Calculated properties

Compound & Case & Method & Remark & Result \\
\hline
the gas-phase ligand exchange Ru(C2H5)Cp(CO)2 + Al(CH3)3 → Ru(C2H5)(CH3)(CO)2 + Al(CH3)2Cp & - & ωB97X-D3(BJ) (ωB97X-V for some structures) & - & entropy change of the reaction at 298 K and 1 bar 14.4 J/(mol K); zero-point energy correction to the reaction enthalpy -2.4 kJ/mol \\
cubic Sc$_2$O$_3$ & Ba$_\text{Sc}$, lattice site of multiplicity 8 and Wyckoff letter a, bonded to 6 O, bond lengths averaging 2.12 Å & DD-RSH-CAM & this method missed its lab check & highest stable charge q 3 e; lowest stable defect charge state -1 e \\
monoclinic Hf$_{0.5}$Zr$_{0.5}$O$_2$, space group P21/c, doped with barium (3.12% of cation sites) and containing 1.56% compensating oxygen vacancies & coherent with the (001) plane of the polar phase at +3% biaxial strain, in its own most stable orientation, one SQS supercell (Zr$_{16}$Hf$_{15}$BaO$_{63}$) & r2SCAN+rVV10 & not checked against measurements & energy relative to the polar orthorhombic Pca2_1 film -81.0 meV per formula unit \\
a-Ga-Zn-O (cation ratio Ga:Zn = 5:1) & metal atom (of those within 4 Å) whose 1s level changes most at interstitial H (charge +1) & DFT-r2SCAN & such values missed their lab check; a learned potential made the glass; some sites include a lasting rearrangement of the glass & average magnitude of C_Q(⁶⁷Zn) over 11 such Zn sites 26.6 MHz; smallest absolute ⁶⁷Zn quadrupole coupling constant C_Q among 11 sites occupied by Zn 12.0 MHz; ⁶⁷Zn C_Q magnitude (max of 11 Zn sites) 45.7 MHz; variability (1 SD) in the magnitude of the ⁶⁷Zn QCC (C_Q) across 11 Zn-occupied sites 12.5 MHz; average of abs(C_Q) for zinc-67 over the 3 sites where it is bound to 3 O 42.2 MHz; average of abs(C_Q) for zinc-67 over the 5 sites where it is bound to 4 O 25.2 MHz \\